First-principles data

DFT-HSE06 gives MgHg2ZnTe4 in Pmm2 a density of 6.247 g/cm³, a mean distance to the nearest neighbour of 2.739 Å, a lattice constant a of 4.554 Å, a lattice constant b of 9.132 Å, a lattice constant c of 6.399 Å and a mean distance from Hg to its 4 nearest neighbours of 2.834 Å.
DFT-r2SCAN predicts that MgZrO3 in R32 has a density of 4.383 g/cm³, a mean distance to the nearest neighbour of 2.063 Å, a lattice constant a of 5.289 Å and a mean distance from the Zr site to its 6 nearest neighbours of 2.129 Å.